r2SCAN gives Au1 Hf2 W1 (P4/mmm) a ΔE_f of -0.28 eV per atom. PET-OMAD-S (machine-learned potential) predicts that YTaO4 (I41/amd) has a Tr(κ_L)/3 at 300 K of 2.406 W m-1 K-1, a κ_lat ⊥ c at 300 K of 2.216 W m-1 K-1, a lattice thermal conductivity in the c direction at 300 K of 2.784 W m-1 K-1 and a direction-averaged lattice contribution to the thermal conductivity at 300 K with every element isotopically pure of 2.407 W m-1 K-1. r2SCAN predicts that Br1 F2 K3 (Immm) has a V/N of 25.2 Å³/atom. PBEsol predicts that Co3 Ir5 (P4/mmm) has a softest optical mode frequency at q = 0 (negative if unstable) of 69.05 cm-1. r2SCAN gives Ge2 Pb1 (I4₁/amd) (remark: without LO-TO splitting) a highest optical phonon frequency at Γ of 229 cm-1. HSE06 predicts that AgScGeS4 (I-4) (on the lattice of AgAlGeS4) has a mean nearest-neighbour distance of 2.275 Å and an average Sc-site bond length (4 nearest neighbors) of 2.426 Å. WC predicts that Sn5Si3 (Amm2) (remark: doubtful: it includes the strain energy of another functional's geometry) has a ΔE_f of 0.13 eV per atom. HSE06 gives Ba2 Cr1 O6 Te1 (Fm3̄m) a v_L (polycrystal) of 6.393 km s⁻¹, an aggregate shear-wave velocity V_S of 3.758 km s⁻¹ and a Debye temperature (elastic) of 521.2 K.